formula, space group, system, functional, remark, result
Nb3W2Mo4, P-3m1, "(10-10) surface, 11.7 Å film", HSE, doubtful, density of states within about 0.2 eV of the Fermi level 0.518 states/eV per atom
Ag7Cu2(100) surface, C2/m, film thickness 13.0 Å, HSE12s, -, density of states within about 0.2 eV of the Fermi level 0.264 states/eV per atom
Ta4WSe10, Cm, "atomically thin sheet, 1-layer-thick film", r2SCAN+SOC, -, density of states within about 0.2 eV of the Fermi level 0.402 states/eV per atom
BaScAu(100) surface, P4/nmm, film thickness 9.6 Å, rev-vdW-DF2, -, density of states within about 0.2 eV of the Fermi level 1.451 states/eV per atom
CoNiGe, Pmc21, "(110) surface, 10.0 Å film", r²SCAN, -, density of states within about 0.2 eV of the Fermi level 0.548 states/eV per atom; spin polarisation near the Fermi level -28.97 %; largest spin moment on one atom 1.840 μB
Ti6RhNi5(100) surface, C2/m, film thickness 12.7 Å, r²SCAN, -, density of states within about 0.2 eV of the Fermi level 1.035 states/eV per atom
RbO8, C2/m, -, TM, -, density of states within about 0.2 eV of the Fermi level 0.369 states/eV per atom
Y4CoPd, C2/c, "(001) surface, 10.2 Å film", r2SCAN+rVV10, -, density of states within about 0.2 eV of the Fermi level 1.008 states/eV per atom
CaCoNiSi2(100) surface, I-4m2, film thickness 7.7 Å, GGA-PBEsol, -, density of states within about 0.2 eV of the Fermi level 0.763 states/eV per atom
Y3C, Immm, -, HSE, -, density of states within about 0.2 eV of the Fermi level 0.879 states/eV per atom; mean Fermi velocity 2.345 10⁵ m/s
SrMg5In6(010) surface, Cmmm, film thickness 14.2 Å, GGA-PBEsol, doubtful, density of states within about 0.2 eV of the Fermi level 0.477 states/eV per atom
Y6RuRh5(010) surface, Cmmm, film thickness 7.2 Å, r²SCAN, -, density of states within about 0.2 eV of the Fermi level 0.629 states/eV per atom